Calculated properties

## Cp(ads) → cyclo[CCHCHCHCH](ads) + H(ads) on the Mo(111) surface
r2SCAN+rVV10//rev-vdW-DF2 results
remark: the same calculation in rev-vdW-DF2 missed its lab check
forward barrier E$_{a}$,fwd, referenced to the adsorbed reactant: 0.99 eV

## diamond cubic elemental silicon, fluorine-fluorine pair (F$_{i}$–F$_{i}$), in its lowest form at each charge
DD-r2SCAN results
remark: the pair may not be bound
minimum principal component of the elastic dipole tensor, charge state +2, Fermi level at the valence band maximum (positive for expansion): 8.5 eV
intermediate principal value of the elastic dipole tensor (positive = expansive) for charge state +2, Fermi level at the VBM: 15.9 eV
P$_{max}$(q = +2, E$_{F}$ = E$_{VBM}$), largest eigenvalue of the elastic dipole tensor (positive = expansion): 22.9 eV

## wurtzite gallium mononitride [P6$_{3}$mc], vacancy-indium pair (V$_{N}$–In$_{Ga}$), net spin 0 μB at charge +3 and 1 μB at charge +2
DD-r2SCAN results
remark: such values missed their lab check
PL FWHM (0 K, electron capture, initial charge +3): 0.39 eV

## amorphous SiO$_{2}$ with 4.1 OH/nm², reaction O-H* + MoCl5 → O-MoCl4* + HCl at a full inhibitor layer of 2,2,6,6-tetramethyl-3,5-heptanedione (enol) (bound by Hthd + OH* → C11H19O2* + H2O; 1.4 per nm²), less one molecule per cell,, 1.45 nm² cell
HSE06-D3(BJ)//r2SCAN+rVV10 results
remark: not checked against measurements; one patch of a glass that a learned potential made; the slab has a lower form
E(separated products) − E(separated reactants): -0.29 eV

## gas-phase ligand exchange SiH(N(CH3)2)3 + AlH3 → SiH2(N(CH3)2)2 + AlH2(N(CH3)2)
ωB97X-D3(BJ) results
distance between the Si and N atoms of the reacting bond in the first reactant: 1.72 angstrom
Mayer bond order of the reacting Si-N bond in the first reactant: 1.14
Hirshfeld atomic charge on silicon in reactant 1: 0.41 e
R_Al–H (reacting bond in reactant 2): 1.59 angstrom
MBO of the reacting Al–H bond in reactant 2: 0.95
Hirshfeld partial charge on the Al atom of the second reactant: 0.49 e

## a shorted capacitor of polar (Pca21) Hf0.5Zr0.5O2 (001) between Mo(110) electrodes, 8 cation planes thick, ordered alloy, bcc Mo strained to fit the film, abrupt single-domain model, polarization counted from cubic fluorite, with 1/2 N added for each outermost cation at its top interface, polarized away from the top interface, at the interface that the polarization points away from
r2SCAN+rVV10 results
remark: not checked against measurements
N(film)–Mo(electrode) contacts per unit interface area: 12.6 per nm²
min. contact length (film N to electrode Mo): 2.05 angstrom
interatomic distance averaged over N(film)···Mo(electrode) contacts: 2.20 angstrom
O(film)–Mo(electrode) contacts per unit interface area: 21.5 per nm²
min. contact length (film O to electrode Mo): 2.07 angstrom
interatomic distance averaged over O(film)···Mo(electrode) contacts: 2.17 angstrom

## Co [Fm-3m], free-standing 0.73 nm thick (110) film, 6 atomic layers
RPBE on rescaled PBEsol geometries results
remark: this method missed its lab check on elements' work functions
workfunction ϕ: 4.17 eV

## HF$_{2}$⁻-induced splitting of Si(OSiH$_{3}$)$_{3}$-OSiH$_{3}$ (SiO$_{2}$ model cluster) at its Si–O bond under aqueous conditions, 3 further explicit waters, etchant at 1 mol/L, associative path
ωB97M-V/SMD//B3LYP-D4 results
remark: this method missed its lab check
activation free energy at 25 °C (largest rise from the reactants or any earlier minimum): 54.1 kJ/mol
log10 of the per-bond transition state theory rate in s⁻¹ at 25 °C in 1 M etchant: 3.3
common logarithm of the per-bond second-order rate constant k$_{2}$ in L mol⁻¹ s⁻¹ (Eyring theory, 25 °C, infinite dilution): 3.3

## amorphous-phase InGaZnO$_{4}$, O atom (bonded to 1 In, 2 Ga and 1 Zn; 3.28 Å from the defect) at interstitial H (charge -1; as a hydroxyl; nearest metals Zn at 2.5 Å, Zn at 2.6 Å, In at 2.6 Å, In at 2.8 Å and Ga at 2.9 Å)
LAK on r2SCAN geometries results
remark: such values missed their lab check; a learned potential made the glass; metals trap two of the electrons, and in HSE06 such forms are almost never as stable as charge +1; includes a lasting rearrangement of the glass
¹⁷O C_Q: -2.08 MHz

## alpha-aluminum(III) oxide [R-3c], vacancy-nitrogen pair (V$_{O}$–N$_{O}$), in its lowest form at each charge
DFT-HSE06 results
remark: not checked against measurements
shift of the defect formation energy on -1.5% hydrostatic volume change, q = -1, Fermi level pinned at the valence band maximum: 39 meV
shift of the defect formation energy on +1.5% hydrostatic volume change, q = -1, Fermi level pinned at the valence band maximum: -46 meV
formation energy at -2% (001) biaxial strain relative to the unstrained crystal, charge state -1, Fermi level at the valence band maximum: 8 meV
formation energy at +2% (001) biaxial strain relative to the unstrained crystal, charge state -1, Fermi level at the valence band maximum: -266 meV
change in defect formation energy at -1% strain under uniaxial stress along [100] for charge state -1, most favorable orientation, Fermi level at the VBM: -28 meV
change in defect formation energy at +1% strain under uniaxial stress along [100] for charge state -1, most favorable orientation, Fermi level at the VBM: -77 meV

## 4H-carborundum, interstitial iron atom, 4H polytype, charge -1, spin 1/2, about C1 symmetry, nucleus: Si with 4 C at 1.78 to 1.90 Å, 3.8 Å from the atom with the most spin
PBEsol on HSE06 geometries results
N↑ − N↓ in the atom's Voronoi cell: 0.005 electrons

## gaseous dichloro(methyl)aluminium (AlMeCl2), Cl atom (bonded to Al; one of 2 alike), isolated molecule
r2SCAN+rVV10 results
Cl-Al bond distance: 2.09 angstrom